Simulation summary

- AlVSe4 in I-4, +2.4% biaxial strain in the (001) plane: PET-OMAD-S+D3(BJ) (machine-learned potential) strain energy E_s 2.749 meV/atom, avg. in-plane stress (+ = tension) 0.744 GPa
- ZnSiO3 in C2/m, +1% uniaxial strain along [010]: rigid-ion Morse (force field) (remark: doubtful: it relaxed to a cell whose proportions differ from the given one's by over 8%) strain energy E_s 0.693 meV/atom, axial stress under uniaxial loading (tensile positive) 1.890 GPa
- CuAu-ordered Ga2AsSb in P-4m2, -1.2% biaxial strain parallel to (001): MACE-MPA-0 (machine-learned potential) strain energy E_s 1.647 meV/atom, avg. in-plane stress (+ = tension) -0.825 GPa
- CsCl (caesium chloride) in Pm-3m, biaxially strained by -4.5% in the (110) plane, cell otherwise fixed: LDA strain energy E_s 29.70 meV/atom, avg. in-plane stress (+ = tension) -3.750 GPa
- Zn3GeO4 in R3m, +1% biaxial strain parallel to (0001): vdW-DF2 strain energy E_s 1.843 meV/atom, avg. in-plane stress (+ = tension) 2.078 GPa
- GaAlWO6 in P-421m, +0.5% biaxial strain in the (001) plane: SevenNet-0+D3(BJ) (machine-learned potential) strain energy E_s 0.534 meV/atom, avg. in-plane stress (+ = tension) 1.643 GPa
- Ti4C3N in Pm-3m, -0.8% biaxial strain parallel to (001): PET-MAD-S 1.6 (machine-learned potential) strain energy E_s 2.539 meV/atom, avg. in-plane stress (+ = tension) -5.076 GPa
- B2NAs in C2/m, -2% biaxial strain in the (001) plane: rVV10 strain energy E_s 7.223 meV/atom, avg. in-plane stress (+ = tension) -4.815 GPa
- Bi2Sb4Se2Te7 in Cm, -1.5% biaxial strain in the (100) plane: PET-MAD-S 1.6+D3(BJ) (machine-learned potential) strain energy E_s 2.786 meV/atom, avg. in-plane stress (+ = tension) -0.957 GPa
- In2GaAl3As6 in Cm, +1% biaxial strain in the (010) plane: GGA-PBE strain energy E_s 1.928 meV/atom, avg. in-plane stress (+ = tension) 1.228 GPa
- Ge2Ga2Te5 in P-3m1, +2.4% biaxial strain parallel to (0001): rVV10 (remark: doubtful) strain energy E_s 6.740 meV/atom
- Ti2NaO3 in P-3m1, uniaxial strain ε = -1.2% along [11-20]: MACE-MPA-0 (machine-learned potential) strain energy E_s 0.628 meV/atom, axial stress under uniaxial loading (tensile positive) -1.571 GPa
- Lu2Y2La2O9 in P3m1, uniaxial strain ε = -1.2% along [0001]: r²SCAN strain energy E_s 0.715 meV/atom, axial stress under uniaxial loading (tensile positive) -1.357 GPa
- Zn4S3O in Cm, +2.4% biaxial strain in the (010) plane: PET-OMAD-S (machine-learned potential) strain energy E_s 9.233 meV/atom, avg. in-plane stress (+ = tension) 3.510 GPa
- Sn3Ge2SiN8 in C2/m, +2% [001] uniaxial strain, lateral dimensions fixed: PET-OMat-S (machine-learned potential) strain energy E_s 5.518 meV/atom, axial stress under uniaxial loading (tensile positive) 7.550 GPa
- Zr3Hf2N5 in C2/m, biaxially strained by +2.4% in the (010) plane, cell otherwise fixed: PET-OMat-S (machine-learned potential) strain energy E_s 22.57 meV/atom, avg. in-plane stress (+ = tension) 12.04 GPa
- Pb5Se3Te2 in C2/m, -2.4% biaxial strain parallel to (0001): GFN1-xTB (tight binding) strain energy E_s 8.413 meV/atom, avg. in-plane stress (+ = tension) -1.977 GPa
- WZrTe8 in P422, +2.4% biaxial strain parallel to (001): PET-MAD-S 1.6 (machine-learned potential) strain energy E_s 8.860 meV/atom, avg. in-plane stress (+ = tension) 1.827 GPa
- wurtzite InN in P63mc, -0.75% uniaxial strain along [1-100]: GGA-PBEsol strain energy E_s 0.436 meV/atom, axial stress under uniaxial loading (tensile positive) -1.085 GPa
- SnSi4Ge5 in Cm, uniaxial strain ε = +4.5% along [001]: LDA strain energy E_s 20.82 meV/atom, axial stress under uniaxial loading (tensile positive) 6.700 GPa
- Al2In4P3Sb3 in P3m1, uniaxial strain ε = +0.75% along [0001]: r²SCAN strain energy E_s 0.569 meV/atom, axial stress under uniaxial loading (tensile positive) 0.786 GPa
- soda niter (NaNO3), biaxially strained by +1.5% in the (11-20) plane, cell otherwise fixed: GGA-PBE strain energy E_s 0.408 meV/atom, avg. in-plane stress (+ = tension) 0.811 GPa
- LaCuOSe (lanthanum copper oxyselenide) in P4/nmm, +1% biaxial strain parallel to (001): PET-MAD-S 1.6 (machine-learned potential) strain energy E_s 1.427 meV/atom, avg. in-plane stress (+ = tension) 1.184 GPa
- InGaAsSb in Pmm2, [100], [010] shear strain component = +2.25%: PET-OMat-S (machine-learned potential) strain energy E_s 0.855 meV/atom, shear stress τ 0.393 GPa